1. MnCoP (P-62m, #189): r2SCAN calculated band gap 0.00 eV